When Zn$_5$Ge [No. 12] (cell parameters taken from Pd$_5$Ge) is calculated with r2SCAN, the computed E$_{gap}$ is 0.0 eV.

When CH$_2$As$_4$ [No. 6] is calculated with r2SCAN+D3(BJ) (remark: without LO-TO splitting), the ω$_{max}$(Γ) is 3062 cm⁻¹.

When Ru$_3$As$_2$ [No. 164] is calculated with PBEsol, the wavenumber of the lowest-lying optical phonon at the Brillouin zone centre (negative if imaginary) is 126.7 cm⁻¹.

We ran HSE06+D3 on NiO2 [P63mc] (-1.5% biaxial strain in the (0001) plane) and found that its computed E$_{gap}$ is 2.8 eV.

When K$_4$H$_2$O$_2$BrCl [No. 6] is calculated with r2SCAN+D3(BJ)-ATM (remark: doubtful), the hole conductivity effective mass (directional harmonic mean) is 3.611 m_0.

We ran LDA on Pd$_2$AuCu$_3$ [No. 123] and found that its average DOS within approximately ±0.2 eV of the Fermi level is 0.261 states/eV per atom.

When LuSbI$_6$ [No. 5] (-1% isotropic strain within the (001) plane) is calculated with rVV10 (remark: without LO-TO splitting), the ω$_{max}$(Γ) is 154 cm⁻¹.

We ran r2SCAN on Zr$_3$TaN [No. 221] (remark: without LO-TO splitting) and found that its ω$_{max}$(Γ) is 510 cm⁻¹.

We ran MS-PBEl on Sr$_3$BPO$_3$ [No. 194] and found that its E$_f$ is -2.3 eV atom⁻¹.

When Rb$_2$AgTlI$_4$ [No. 10] is calculated with WC, the electron band mass is 0.60 m_0.

When In$_2$B$_4$As$_3$Sb$_3$ [No. 156] is calculated with LDA, the volume per atom is 20 Å³/atom.

When Sc$_2$Ni$_2$Si [No. 71] is calculated with HSE06, the E$_f$ is -0.8 eV atom⁻¹.

When SrBi2Sc2O7 [R32] is calculated with HSE06, the computed E$_{gap}$ is 4.6 eV.

When CdLa$_2$SiO$_6$ [No. 148] is calculated with r2SCAN, the density is 6.928 g cm⁻³, the mean nearest-neighbour distance is 1.967 angstrom, the length of lattice vector a is 5.668 angstrom, the lattice constant c is 13.29 angstrom and the average distance from the Cd site to its 6 nearest neighbors is 2.253 angstrom.

When Ta$_3$Co$_2$Cu [No. 164] is calculated with r2SCAN, the density is 14.10 g cm⁻³, the mean nearest-neighbour distance is 2.545 angstrom, the length of lattice vector a is 4.321 angstrom, the lattice constant c is 5.274 angstrom and the Ta-site bond distance averaged over the first neighbor shell is 2.845 angstrom.

When Ra3BaO4 [Cmmm] is calculated with r2SCAN+D4, the wavenumber of the lowest-lying optical phonon at the Brillouin zone centre (negative if imaginary) is 41.88 cm⁻¹, the average electronic part of the relative permittivity is 3.931 and the static refractive index n(0) averaged over directions is 1.983.